Simulation summary

We ran PET-OMAD-S (machine-learned potential) on Ba2SnS3 [P-3m1] and found that its formation energy is -1.52 eV per atom.

When GaAl3BAs5 [R3m, no. 160] (ε_biax = +1.5% in the (0001) plane, all other strains zero) is calculated with DD-r2SCANH+SOC, the calculated smallest direct gap is 0.744 eV.